{"compound": "K2NaSb", "space_group": "F-43m", "method": "RPA@r²SCAN", "energy of formation [eV per atom]": -0.53}
{"compound": "K2LiScI2Br4", "space_group": "I4/m", "system": "under biaxial strain of -1.5% in the (110) plane", "method": "PBEsol", "remark": "without LO-TO splitting", "top optical phonon [cm⁻¹]": 272}
{"compound": "SrCu3O4", "space_group": "Cmmm", "system": "-1% [010] uniaxial strain", "method": "MACE-MPA-0 (machine-learned potential)", "remark": "without LO-TO splitting", "top optical phonon [cm⁻¹]": 518}
{"compound": "AgInGeS4", "space_group": "I-4", "method": "PBEsol", "elastic constant C44 [GPa]": 22.45, "Poisson's ratio (Hill average)": 0.306, "longitudinal speed of sound in a polycrystal [km/s]": 3.543, "transverse speed of sound in a polycrystal [km/s]": 1.873, "elastic Debye temperature [K]": 216.5}
{"compound": "ScAgSSe", "space_group": "R-3m", "method": "r2SCAN", "remark": "without LO-TO splitting", "top optical phonon [cm⁻¹]": 306}
{"compound": "YCu3P", "space_group": "P4mm", "method": "PBEsol", "lowest optical phonon at the zone centre (negative if imaginary) [cm⁻¹]": 119.2, "resistivity from phonons at 300 K (in the basal plane) [μΩ cm]": 15.01, "resistivity from phonons at 300 K (along c) [μΩ cm]": 13.70, "electron-phonon coupling constant λ": 0.230, "electrons' mean free path at 300 K [nm]": 10.85}
{"compound": "CdAg2TiS4", "space_group": "I-4", "method": "PBEsol", "elastic constant C13 [GPa]": 60.55, "elastic constant C33 [GPa]": 74.92, "elastic constant C44 [GPa]": 14.00, "Poisson's ratio (Hill average)": 0.416, "longitudinal speed of sound in a polycrystal [km/s]": 4.198, "transverse speed of sound in a polycrystal [km/s]": 1.592}
{"compound": "Mg5HgS2Te4", "space_group": "P3m1", "method": "r2SCAN", "volume [Å³ per atom]": 30.1}
{"compound": "LiSr2AgO4", "space_group": "P4/mmm", "system": "-3% [001] uniaxial strain", "method": "AM05", "lowest optical phonon at the zone centre (negative if imaginary) [cm⁻¹]": 114.6}
{"compound": "IrCuAl2", "space_group": "P-6m2", "method": "r²SCAN+rVV10", "calculated band gap [eV]": 0.00}
{"compound": "ordered Ba3In0.5Ga0.5O5", "space_group": "I-42m", "method": "SCAN+rVV10", "energy of formation [eV per atom]": -2.51}
{"compound": "Sc2Mn3Sn", "space_group": "C2/m", "method": "r²SCAN+rVV10", "calculated band gap [eV]": 0.00}
{"compound": "CsCl-type ScAl", "method": "PBEsol", "Poisson's ratio (Hill average)": 0.266}
{"compound": "NaAgTiF6", "space_group": "P312", "method": "PBEsol", "bulk modulus [GPa]": 27}
{"compound": "Pt2CoAl3", "space_group": "P4/mmm", "system": "+0.75% [110] uniaxial strain", "method": "r²SCAN+SOC", "volume [Å³ per atom]": 13.4}
{"compound": "CaAl2S4", "space_group": "I422", "method": "r2SCAN", "density [g/cm³]": 2.396, "mean distance to the nearest neighbour [Å]": 2.371, "lattice constant a [Å]": 7.240, "lattice constant c [Å]": 5.879, "mean distance from the Ca site to its 8 nearest neighbours [Å]": 3.072}